Relaxed structures from a DFT study of the gas-phase ligand exchange AlH(CH3CH(CH3)O)(CH3) + BH3 → AlH2(CH3CH(CH3)O) + BH2CH3

They can include metastable forms and fragments. Learned potentials proposed many of the starting structures.

The reactants' complex (1 Al, 1 B, 4 C, 14 H and 1 O atoms, singlet), relaxed in ωB97X-D3(BJ):
21
pbc="F F F"
Al 0.06 -1.367 0.062
C 0.178 -2.998 1.084
H 0.376 -3.868 0.437
H 0.988 -2.94 1.831
H -0.756 -3.19 1.636
C -1.3 2.266 1.112
H -1.46 3.275 0.699
H -0.83 2.362 2.104
H -2.28 1.782 1.24
C -0.413 1.437 0.191
H -0.905 1.358 -0.798
C 0.963 2.066 -0.006
H 1.575 1.459 -0.691
H 0.876 3.078 -0.434
H 1.487 2.139 0.961
O -0.274 0.136 0.746
H 1.273 -1.253 -1.221
B 0.351 -1.398 -2.09
H 0.305 -0.385 -2.73
H 0.559 -2.443 -2.643
H -0.77 -1.518 -1.491

An intermediate (1 Al, 1 B, 4 C, 14 H and 1 O atoms, singlet), relaxed in ωB97X-D3(BJ):
21
pbc="F F F"
Al -0.676 -1.547 -0.205
C -1.88 -0.474 -1.636
H -2.217 0.481 -2.059
H -0.815 -0.49 -1.975
H -2.394 -1.29 -2.162
C 1.289 1.417 -0.288
H 1.621 2.393 0.101
H 2.017 1.076 -1.041
H 0.315 1.564 -0.78
C 1.179 0.391 0.836
H 0.417 0.743 1.557
C 2.499 0.202 1.573
H 3.277 -0.145 0.874
H 2.833 1.147 2.03
H 2.391 -0.552 2.367
O 0.771 -0.862 0.311
H -0.715 -3.039 -0.682
B -2.384 -0.243 -0.032
H -2.079 -1.224 0.752
H -1.866 0.734 0.454
H -3.582 -0.284 0.005
